First-principles data

Calculations on SrTaNO2 [Pmm2] with PBE (remark: doubtful: it includes the strain energy of another functional's geometry) yield a total energy with respect to the I4/mcm structure of 15.88 meV/atom.